formula & case & functional & remark & total cross section for ionization by electron impact at 70 eV [Å²] & total cross section for ionization by electron impact at 100 eV [Å²] & total cross section for ionization by electron impact at 200 eV [Å²] & total cross section for ionization by electron impact at 500 eV [Å²] & total cross section for ionization by electron impact at 1000 eV [Å²] \\
\hline
gaseous CHBr & name: bromomethylene & binary-encounter-Bethe (BEB) theory on Hartree-Fock orbitals with an ωB97M-V threshold & not checked against measurements; a ground state's spin is unsure & 6.31 & 5.98 & 4.55 & 2.58 & 1.54 \\
gaseous NbBr2 & name: niobium dibromide & binary-encounter-Bethe (BEB) theory on Hartree-Fock orbitals with an ωB97M-V threshold & not checked against measurements; Hartree-Fock's electronic state may differ from DFT's & 12.7 & 11.9 & 9.02 & 5.12 & 3.06 \\
gaseous TeHI & name: hydridoiodotellurium & binary-encounter-Bethe (BEB) theory on Hartree-Fock orbitals with an ωB97M-V threshold & not checked against measurements & 10.7 & 9.69 & 6.91 & 3.74 & 2.19 \\
gaseous GaMe3(OMe2) & name: (dimethyl ether)trimethylgallium & binary-encounter-Bethe (BEB) theory on Hartree-Fock orbitals with an ωB97M-V threshold & not checked against measurements & 19.5 & 19.1 & 15.4 & 9.22 & 5.69 \\
gaseous GeCl3(NiPr2) & name: trichloro(diisopropylamino)germane & binary-encounter-Bethe (BEB) theory on Hartree-Fock orbitals with an ωB97M-V threshold & not checked against measurements & 28.7 & 28.0 & 22.1 & 12.9 & 7.77 \\
gaseous SnH3(OMe) & name: trihydrido(methoxo)tin & binary-encounter-Bethe (BEB) theory on Hartree-Fock orbitals with an ωB97M-V threshold & not checked against measurements & 9.24 & 8.93 & 7.02 & 4.08 & 2.46 \\
gaseous RhI(CO)3 & name: tricarbonyliodorhodium & binary-encounter-Bethe (BEB) theory on Hartree-Fock orbitals with an ωB97M-V threshold & not checked against measurements; Hartree-Fock's electronic state may differ from DFT's & 17.4 & 17.1 & 14.0 & 8.47 & 5.21 \\
gaseous GeMe3(OAc) & name: (acetato)trimethylgermane & binary-encounter-Bethe (BEB) theory on Hartree-Fock orbitals with an ωB97M-V threshold & not checked against measurements & 18.9 & 18.6 & 15.0 & 8.88 & 5.40 \\
gaseous SnMeCl2 & name: dichloro(methyl)tin & binary-encounter-Bethe (BEB) theory on Hartree-Fock orbitals with an ωB97M-V threshold & not checked against measurements & 12.8 & 12.2 & 9.28 & 5.26 & 3.14 \\
gaseous AsEt3 & name: triethylarsine & binary-encounter-Bethe (BEB) theory on Hartree-Fock orbitals with an ωB97M-V threshold & not checked against measurements & 20.7 & 19.9 & 15.4 & 8.89 & 5.35 \\
gaseous GaCl2(OPh) & name: dichloro(phenoxo)gallium & binary-encounter-Bethe (BEB) theory on Hartree-Fock orbitals with an ωB97M-V threshold & not checked against measurements & 21.4 & 21.1 & 17.0 & 10.2 & 6.30 \\
gaseous AlH2(iBu) & name: dihydrido(isobutyl)aluminium & binary-encounter-Bethe (BEB) theory on Hartree-Fock orbitals with an ωB97M-V threshold & not checked against measurements & 14.7 & 14.0 & 10.8 & 6.21 & 3.73 \\
gaseous Ta(SiMe3)Cl4 & name: tetrachloro(trimethylsilyl)tantalum & binary-encounter-Bethe (BEB) theory on Hartree-Fock orbitals with an ωB97M-V threshold & not checked against measurements; Hartree-Fock's electronic state may differ from DFT's & 27.4 & 26.4 & 20.6 & 11.9 & 7.17 \\
gaseous SiF(SH) & name: fluoro(sulfanyl)silicon & binary-encounter-Bethe (BEB) theory on Hartree-Fock orbitals with an ωB97M-V threshold & not checked against measurements & 7.72 & 7.40 & 5.77 & 3.37 & 2.04 \\
gaseous Al(NH2)3 & name: triamidoaluminium & binary-encounter-Bethe (BEB) theory on Hartree-Fock orbitals with an ωB97M-V threshold & not checked against measurements & 10.8 & 10.5 & 8.32 & 4.88 & 2.96 \\
gaseous SiMe2(CF3) & name: dimethyl(trifluoromethyl)silicon & binary-encounter-Bethe (BEB) theory on Hartree-Fock orbitals with an ωB97M-V threshold & not checked against measurements & 12.3 & 12.5 & 10.5 & 6.48 & 4.02 \\
gaseous SnBr3 & name: tin tribromide & binary-encounter-Bethe (BEB) theory on Hartree-Fock orbitals with an ωB97M-V threshold & not checked against measurements & 15.1 & 14.0 & 10.3 & 5.73 & 3.39 \\
gaseous GeH2(OMe2) & name: (dimethyl ether)dihydridogermanium & binary-encounter-Bethe (BEB) theory on Hartree-Fock orbitals with an ωB97M-V threshold & not checked against measurements & 11.8 & 11.3 & 8.74 & 5.05 & 3.04 \\
gaseous In(SH) & name: (sulfanyl)indium & binary-encounter-Bethe (BEB) theory on Hartree-Fock orbitals with an ωB97M-V threshold & not checked against measurements & 8.72 & 8.18 & 6.31 & 3.72 & 2.27 \\
gaseous SnMe3(OMe) & name: methoxotrimethyltin & binary-encounter-Bethe (BEB) theory on Hartree-Fock orbitals with an ωB97M-V threshold & not checked against measurements & 16.9 & 16.4 & 13.0 & 7.56 & 4.57 \\
gaseous Ti(NMe2)(OH)3 & name: (dimethylamido)trihydroxotitanium & binary-encounter-Bethe (BEB) theory on Hartree-Fock orbitals with an ωB97M-V threshold & not checked against measurements; Hartree-Fock's electronic state may differ from DFT's & 15.7 & 15.9 & 13.3 & 8.12 & 5.01 \\
gaseous InMe(NH2)2 & name: diamido(methyl)indium & binary-encounter-Bethe (BEB) theory on Hartree-Fock orbitals with an ωB97M-V threshold & not checked against measurements & 12.3 & 12.1 & 9.89 & 6.01 & 3.71 \\
gaseous GeH3(OSiMe3) & name: (trimethylsiloxy)germane & binary-encounter-Bethe (BEB) theory on Hartree-Fock orbitals with an ωB97M-V threshold & not checked against measurements & 17.1 & 16.6 & 13.0 & 7.56 & 4.56 \\
gaseous GaMe2(CH2tBu) & name: dimethyl(neopentyl)gallium & binary-encounter-Bethe (BEB) theory on Hartree-Fock orbitals with an ωB97M-V threshold & not checked against measurements & 22.2 & 21.7 & 17.3 & 10.3 & 6.29 \\
gaseous ZnMe(OSiMe3) & name: methyl(trimethylsiloxo)zinc & binary-encounter-Bethe (BEB) theory on Hartree-Fock orbitals with an ωB97M-V threshold & not checked against measurements & 19.0 & 18.7 & 15.1 & 9.17 & 5.67 \\
gaseous IrOI2 & name: diiodooxoiridium & binary-encounter-Bethe (BEB) theory on Hartree-Fock orbitals with an ωB97M-V threshold & not checked against measurements; Hartree-Fock's electronic state may differ from DFT's & 15.2 & 14.5 & 11.2 & 6.52 & 3.94 \\
gaseous ZnBrI & name: bromoiodozinc & binary-encounter-Bethe (BEB) theory on Hartree-Fock orbitals with an ωB97M-V threshold & not checked against measurements & 11.6 & 10.8 & 8.32 & 4.93 & 3.04 \\
gaseous HfF3 & name: hafnium trifluoride & binary-encounter-Bethe (BEB) theory on Hartree-Fock orbitals with an ωB97M-V threshold & not checked against measurements; Hartree-Fock's electronic state may differ from DFT's & 6.04 & 6.41 & 5.82 & 3.83 & 2.44 \\
gaseous TiHCl & name: chlorohydridotitanium & binary-encounter-Bethe (BEB) theory on Hartree-Fock orbitals with an ωB97M-V threshold & not checked against measurements; Hartree-Fock's electronic state may differ from DFT's & 7.62 & 7.31 & 5.73 & 3.36 & 2.03 \\
gaseous FeI2(CO)2 & name: dicarbonyldiiodoiron & binary-encounter-Bethe (BEB) theory on Hartree-Fock orbitals with an ωB97M-V threshold & not checked against measurements; its ionization threshold is unsure; Hartree-Fock's electronic state may differ from DFT's; a ground state's spin is unsure & 17.7 & 16.9 & 13.3 & 7.93 & 4.86 \\
gaseous PdBr & name: palladium monobromide & binary-encounter-Bethe (BEB) theory on Hartree-Fock orbitals with an ωB97M-V threshold & not checked against measurements; its ionization threshold is unsure; Hartree-Fock's electronic state may differ from DFT's & 10.1 & 9.61 & 7.57 & 4.48 & 2.73 \\
gaseous TaCl4(OPh) & name: tetrachloro(phenoxo)tantalum & binary-encounter-Bethe (BEB) theory on Hartree-Fock orbitals with an ωB97M-V threshold & not checked against measurements; Hartree-Fock's electronic state may differ from DFT's & 28.0 & 27.4 & 21.9 & 12.9 & 7.82 \\